{"compound": "trigonal CaSbAsO₆", "space_group": "#149", "method": "SCAN", "hole mass (harmonic mean over directions) [m_e]": 3.628}